DFT results

At the r2SCAN+rVV10 shifted to the HSE06 gap level, Rb6HgS4 (space group P63mc, hexagonal) shows a RI at 589 nm (polarization ⊥ c) of 2.10 and a refractive index at 589 nm for light polarized along c of 2.08.